- Zr5ScFe4Cu2 [I4/mmm]: DFT-r2SCAN energy relative to the composition-weighted average of Sc3Fe2Cu and Zr3Fe2Cu in their P4/mmm forms -7.966 meV per atom